compound & symmetry & case & theory & remark & result \\
\hline
Ag$_{2}$CdSiSeS$_{3}$ & Cm & - & an optimally tuned hybrid (PBE-based, with a spin-orbit correction) & - & excess of the minimum direct energy gap over E$_{g}$ as predicted by the optimally tuned hybrid 0.14 eV \\
CuNbO$_{3}$ & C2 & - & an optimally tuned hybrid (PBE-based, with a spin-orbit correction) & - & excess of the minimum direct energy gap over E$_{g}$ as predicted by the optimally tuned hybrid 0.04 eV \\
Sm$_{2}$HgO$_{4}$ & C2/m & - & an optimally tuned hybrid (PBE-based) & 4f levels left out & excess of the minimum direct energy gap over E$_{g}$ as predicted by the optimally tuned hybrid 0.08 eV; tuned SR EXX fraction 21.6 %; spread of the WF selected for tuning 1.62 Å² \\
monoclinic AlNbO4 & C2/m & - & an optimally tuned hybrid (PBE-based, with a spin-orbit correction) & - & excess of the minimum direct energy gap over E$_{g}$ as predicted by the optimally tuned hybrid 0.24 eV \\
NaSrHfNbO$_{6}$ & F-43m & - & an optimally tuned hybrid (PBE-based, with a spin-orbit correction) & - & excess of the minimum direct energy gap over E$_{g}$ as predicted by the optimally tuned hybrid 0.00 eV \\
LuWN$_{3}$ & R3c & - & an optimally tuned hybrid (PBE-based, with a spin-orbit correction) & - & excess of the minimum direct energy gap over E$_{g}$ as predicted by the optimally tuned hybrid 0.12 eV \\
Y$_{2}$Sc$_{4}$O$_{9}$ & P-3c1 & - & an optimally tuned hybrid (PBE-based, with a spin-orbit correction) & - & excess of the minimum direct energy gap over E$_{g}$ as predicted by the optimally tuned hybrid 0.12 eV \\
ZnIn$_{2}$SnP$_{4}$ & I-42m & - & an optimally tuned hybrid (PBE-based, with a spin-orbit correction) & - & excess of the minimum direct energy gap over E$_{g}$ as predicted by the optimally tuned hybrid 0.00 eV \\
Ag2ZnSiS4 & I-4 & - & an optimally tuned hybrid (PBE-based, with a spin-orbit correction) & - & excess of the minimum direct energy gap over E$_{g}$ as predicted by the optimally tuned hybrid 0.16 eV \\
rhombohedral Al4C3 & R-3m & - & an optimally tuned hybrid (PBE-based) & - & excess of the minimum direct energy gap over E$_{g}$ as predicted by the optimally tuned hybrid 0.73 eV; tuned SR EXX fraction 23.8 %; spread of the WF selected for tuning 2.04 Å² \\
bixbyite In2O3 & Ia-3 & - & an optimally tuned hybrid (PBE-based, with a spin-orbit correction) & - & excess of the minimum direct energy gap over E$_{g}$ as predicted by the optimally tuned hybrid 0.00 eV \\
chalcopyrite magnesium silicon arsenide & - & - & an optimally tuned hybrid (PBE-based, with a spin-orbit correction) & - & excess of the minimum direct energy gap over E$_{g}$ as predicted by the optimally tuned hybrid 0.00 eV \\
Ag$_{2}$GaAlO$_{4}$ & P-3m1 & - & an optimally tuned hybrid (PBE-based, with a spin-orbit correction) & - & excess of the minimum direct energy gap over E$_{g}$ as predicted by the optimally tuned hybrid 1.40 eV \\
Na$_{4}$Sn$_{3}$S$_{8}$ & C2/c & - & an optimally tuned hybrid (PBE-based, with a spin-orbit correction) & - & excess of the minimum direct energy gap over E$_{g}$ as predicted by the optimally tuned hybrid 0.10 eV \\
monazite-type strontium chromate(VI) & - & - & an optimally tuned hybrid (PBE-based, with a spin-orbit correction) & - & excess of the minimum direct energy gap over E$_{g}$ as predicted by the optimally tuned hybrid 0.03 eV \\
TiNbSbO6 & P-1 & - & an optimally tuned hybrid (PBE-based, with a spin-orbit correction) & - & excess of the minimum direct energy gap over E$_{g}$ as predicted by the optimally tuned hybrid 0.00 eV \\
SiC$_{6}$P$_{2}$H$_{18}$Cl$_{4}$ & P2$_{1}$/c & - & an optimally tuned hybrid (PBE-based) & - & excess of the minimum direct energy gap over E$_{g}$ as predicted by the optimally tuned hybrid 0.00 eV; tuned SR EXX fraction 42.6 %; spread of the WF selected for tuning 1.38 Å² \\
NaTmW2O8 & P2/c & - & an optimally tuned hybrid (PBE-based) & 4f levels left out & excess of the minimum direct energy gap over E$_{g}$ as predicted by the optimally tuned hybrid 0.19 eV; tuned SR EXX fraction 24.7 %; spread of the WF selected for tuning 1.08 Å² \\
BeHgSi$_{2}$P$_{4}$ & I-4 & - & an optimally tuned hybrid (PBE-based, with a spin-orbit correction) & - & excess of the minimum direct energy gap over E$_{g}$ as predicted by the optimally tuned hybrid 0.26 eV \\
BiBO3 & P21/c & - & an optimally tuned hybrid (PBE-based, with a spin-orbit correction) & - & excess of the minimum direct energy gap over E$_{g}$ as predicted by the optimally tuned hybrid 0.09 eV \\
monoclinic LiYO2 & P21/c & - & an optimally tuned hybrid (PBE-based, with a spin-orbit correction) & - & excess of the minimum direct energy gap over E$_{g}$ as predicted by the optimally tuned hybrid 0.00 eV \\
Ga2MoO6 & P42/mnm & - & an optimally tuned hybrid (PBE-based, with a spin-orbit correction) & - & excess of the minimum direct energy gap over E$_{g}$ as predicted by the optimally tuned hybrid 0.00 eV \\
Zn2TeS & Cm & - & an optimally tuned hybrid (PBE-based, with a spin-orbit correction) & - & excess of the minimum direct energy gap over E$_{g}$ as predicted by the optimally tuned hybrid 0.00 eV \\
SiSe2 & P21/c & - & an optimally tuned hybrid (PBE-based, with a spin-orbit correction) & - & excess of the minimum direct energy gap over E$_{g}$ as predicted by the optimally tuned hybrid 0.17 eV \\
BaZnOTe & Cmcm & - & an optimally tuned hybrid (PBE-based, with a spin-orbit correction) & - & excess of the minimum direct energy gap over E$_{g}$ as predicted by the optimally tuned hybrid 0.10 eV \\
KCu$_{2}$NbS$_{4}$ & Ama2 & - & an optimally tuned hybrid (PBE-based, with a spin-orbit correction) & - & excess of the minimum direct energy gap over E$_{g}$ as predicted by the optimally tuned hybrid 0.03 eV \\
β-bismuth orthotantalate & - & - & an optimally tuned hybrid (PBE-based, with a spin-orbit correction) & - & excess of the minimum direct energy gap over E$_{g}$ as predicted by the optimally tuned hybrid 0.02 eV \\
PbTiO$_{4}$ & I4$_{1}$md & permittivity: HSE06 & an optimally tuned hybrid (PBE-based, from HSE06's permittivity, with a spin-orbit correction) & - & excess of the minimum direct energy gap over E$_{g}$ as predicted by the optimally tuned hybrid 0.00 eV \\
Cu$_{2}$InAlSe$_{3}$S & P1 & - & an optimally tuned hybrid (PBE-based, with a spin-orbit correction) & - & excess of the minimum direct energy gap over E$_{g}$ as predicted by the optimally tuned hybrid 0.00 eV \\
anti-K2NiF4-type Ca$_{4}$As$_{2}$O & - & - & an optimally tuned hybrid (PBE-based, with a spin-orbit correction) & - & excess of the minimum direct energy gap over E$_{g}$ as predicted by the optimally tuned hybrid 0.27 eV \\
ZrSe$_{3}$ (zirconium triselenide) & P2$_{1}$/m & - & an optimally tuned hybrid (PBE-based, with a spin-orbit correction) & - & excess of the minimum direct energy gap over E$_{g}$ as predicted by the optimally tuned hybrid 0.25 eV \\
1T-HfSe2 & P-3m1 & - & an optimally tuned hybrid (PBE-based, with a spin-orbit correction) & - & excess of the minimum direct energy gap over E$_{g}$ as predicted by the optimally tuned hybrid 1.04 eV \\